First-principles data

* hexagonal lanthanum sesquioxide, complex of a hafnium-for-lanthanum substitution and a hafnium-for-lanthanum substitution, charge +1, spin 1/2, about C1 symmetry, nucleus: O with 1 Hf at 2.05 Å and 3 La at 2.39 to 2.46 Å, 2.05 Å from the atom with the most spin, mean of 2 alike: PBEsol on HSE06 geometries (remark: this charge is never the stable one; the sign means little, as η is near 1) ¹⁷O quadrupole coupling constant 0.55 MHz
* O at the Σ = 9 (114)[1-10] symmetric tilt grain boundary in bcc W, with 1.17 solute atoms per square nanometre: RPBE (remark: the same calculation in r2SCAN missed its lab check) E<sub>seg</sub> at the most stable site (reference: most stable site in bulk W, negative = bound) -2.84 eV